DFT results

With r²SCAN, we obtain for the (100) face of theta-Al2O3 (thickness t = 17.4 Å) a CBM depth below vacuum of 2.22 eV. When Al2O3 (phase not stated) is measured, the electron affinity is 1.92 eV. With DFT-LDA, we obtain for a 2D form of PbBr2 in Cmce, #64 (1 layer thick) a CBM depth below vacuum of 4.41 eV. With r2SCAN+rVV10, we obtain for a sheet of CrOCl in Pmmn (1 layer) a CBM depth below vacuum of 4.94 eV. With DFT-LDA, we obtain for the (010) face of HfSiO4 in Cmmm, #65 (thickness t = 9.8 Å) a CBM depth below vacuum of 6.29 eV. Calculations on the (110) surface of chalcopyrite CuGaTe2 in I-42d (4.3 Å film) with r²SCAN yield a CBM depth below vacuum of 3.76 eV. With GGA-PBE, we obtain for the (11-20) face of ordered CdS0.2Se0.4Te0.4 in R3m, #160 (thickness t = 6.7 Å) a CBM depth below vacuum of 4.09 eV. With GGA-PBEsol, we obtain for the (010) face of LaBa2TaO6 in C2/m, #12 (thickness t = 12.1 Å) a CBM depth below vacuum of 2.46 eV. With GGA-PBE, we obtain for the (100) face of ordered Sc0.6Al0.4N in C2/m, #12 (thickness t = 13.9 Å) a CBM depth below vacuum of 3.52 eV. With HSE06@PBE, we obtain for the (001) surface of Na4SnS4 in P-421c (7.0 Å film) a CBM depth below vacuum of 3.61 eV. With GGA-PBE, we obtain for the (001) surface of MgC2 in I4/mmm (5.6 Å film) a CBM depth below vacuum of 3.62 eV. Calculations on a 2D form of PbSnO2 in P4mm, #99 (1 layer thick) with HSE06@PBE (remark: doubtful) yield a CBM depth below vacuum of 2.88 eV. With GGA-PBEsol, we obtain for the (001) face of ordered Hf0.5Zr0.5O2 in P21/c, #14 (thickness t = 5.4 Å) a CBM depth below vacuum of 3.35 eV. With PBEsol+D3, we obtain for the (11-20) face of BiSb in R3m, #160 (thickness t = 13.3 Å) a CBM depth below vacuum of 4.32 eV. Calculations on the (10-10) surface of wurtzite AlN in P63mc (8.1 Å film) with PBE+D3(BJ) yield a CBM depth below vacuum of 2.99 eV. Measurements on AlN (wurtzite, P63mc) find an electron affinity of 1.9 eV (298 K). Calculations on the (110) face of ZrSnSe4 in Imma, #74 (thickness t = 10.9 Å) with RPBE yield a CBM depth below vacuum of 5.07 eV. With r2SCAN+D3(BJ), we obtain for the (100) face of ordered InP0.6Sb0.4 in Imm2, #44 (thickness t = 4.3 Å) a CBM depth below vacuum of 3.58 eV. Calculations on the (11-20) face of 2H-ScCuO2 (thickness t = 6.5 Å) with GGA-PBE yield a CBM depth below vacuum of 2.18 eV. Calculations on the (001) face of carobbiite (KF) (thickness t = 21.3 Å) with PBE+D4 yield a CBM depth below vacuum of 0.64 eV. Calculations on the (10-11) face of quartz-type GeO2 (thickness t = 10.5 Å) with GGA-PBEsol yield a CBM depth below vacuum of 6.70 eV. Calculations on I_{Se} (site 2 of 3) in a sheet of ordered W0.5Mo0.5S1.25Se0.75 (x_I = 16.7%) with HSEsol (remark: doubtful) yield a CBM depth below vacuum of 3.56 eV. With GGA-PBEsol, we obtain for the (110) face of zinc-blende InN (thickness t = 8.8 Å) a CBM depth below vacuum of 4.80 eV. As measured, InN (P63mc) has an electron affinity of 5.8 eV. With HSE06@PBE, we obtain for the (101) face of Bi2O2Se in I4/mmm, #139 (thickness t = 3.7 Å) a CBM depth below vacuum of 3.18 eV. Calculations on the (0001) face of InCu3O2 in R-3m, #166 (thickness t = 13.1 Å) with GGA-PBEsol yield a CBM depth below vacuum of 4.07 eV. Calculations on a 2D form of Janus PtSSe (2-layer-thick film) with DFT-LDA (remark: doubtful) yield a CBM depth below vacuum of 5.55 eV. With GGA-PBEsol, we obtain for a sheet of 1T-HfS2 in P-3m1 (1 layer) a CBM depth below vacuum of 5.21 eV. Calculations on the (110) face of Ba2S3 in I41md, #109 (thickness t = 8.3 Å) with optB88-vdW yield a CBM depth below vacuum of 2.52 eV. With GGA-PBEsol, we obtain for the (110) surface of K2NaAlF6 in Fm-3m (8.6 Å film) a CBM depth below vacuum of 2.03 eV. Calculations on a 2D form of TlGaSeTe in R3m, #160 (2-layer-thick film) with rev-vdW-DF2 (remark: doubtful) yield a CBM depth below vacuum of 5.78 eV. Calculations on a 2D form of BiSb3Te5Se with GGA-PBEsol (remark: doubtful) yield a CBM depth below vacuum of 4.35 eV. With LAK, we obtain for the (100) face of ordered In0.5Ga0.5S in Pmn21, #31 (thickness t = 3.8 Å) a CBM depth below vacuum of 4.34 eV. With DFT-LDA, we obtain for a sheet of GaS in P-6m2 (2 layers) a CBM depth below vacuum of 3.95 eV. Calculations on the (10-10) face of wurtzite AlAs (thickness t = 13.9 Å) with HSE03 yield a CBM depth below vacuum of 3.72 eV. In experiments on AlAs (zincblende, F-43m), the electron affinity is 3.5 eV (298 K).